Simulation summary

With r2SCAN on r2SCAN+rVV10 geometries, we obtain for a free-standing (101) film of 12 cation layers cut from polar orthorhombic (Pca21) Hf0.5Zr0.5O2 (polar axis c, Hf and Zr in alternate planes, with 1 × (F⁻ added on the positive face and O replaced by F on the negative face) per 37 Å² cell) (remark: not checked against measurements) a surface energy (mean of both faces, relative to the crystal and free HF and H2O at 0 K) of 1.04 J/m^2, a relative energy ΔE with the bulk m-phase (P21/c) and isolated HF and H₂O at 0 K as reference states of 254.3 meV per cation, a bulk energy of the parent phase with respect to monoclinic P21/c bulk of 54.6 meV per cation, a reaction energy per pair of surface charges added to the bare film, consuming HF and releasing H₂O (negative = favorable) of -4.667 eV and a ΔE_vac (P+ surface minus P− surface) of -0.29 eV.
With LDA on r2SCAN+rVV10 geometries, we obtain for a free-standing (110) film of 4 cation layers cut from tetragonal (P42/nmc) HfO2 (indexed on a 3.6 × 3.6 × 5.2 Å cell, in-plane lattice relaxed, with areas as cut, bare, held to its symmetry) (remark: not checked against measurements; keeps its phase only while its symmetry is held) a surface energy (mean of both faces) of 2.31 J/m^2, an energy measured from that of the bulk P21/c monoclinic structure of 1050.2 meV per cation and an unsigned vacuum potential jump ΔV_vac between opposite faces of 0.00 eV.
With one-shot HSE06 on r2SCAN+rVV10 orbitals and geometries, we obtain for a free-standing (001) film of 3 cation layers cut from polar orthorhombic (Pca21) ZrO2 (polar axis c, with 2 H2O taken up on each face and 1 × (H⁺ taken off on the positive face and H⁺ added on the negative face) per 27 Å² cell) (remark: not checked against measurements) a surface energy (mean of both faces, relative to the crystal and free H2O at 0 K) of -0.10 J/m^2, an E − E_ref (ref.: bulk monoclinic P21/c with isolated H₂O at 0 K) of 6.3 meV per cation and a bulk energy of the parent phase with respect to monoclinic P21/c bulk of 62.4 meV per cation.